At the r2SCAN on HSE06 geometries level, a La atom occupying a Hf lattice site (LaHf) in HfO2 in Pca2_1, #29 (charge +1, spin 1, about C1 symmetry, nucleus: O with 1 O at 2.08 Å, 2 Hf at 2.10 to 2.11 Å and 1 La at 2.31 Å, 5.23 Å from the atom with the most spin) (remark: a lower, rearranged state exists; the defect's images may have set the spin's place; the electron may be partly the host's own) shows a ¹⁷O quadrupole coupling constant of -8.02 MHz and a N↑ − N↓ in the atom's Voronoi cell of 0.492 electrons.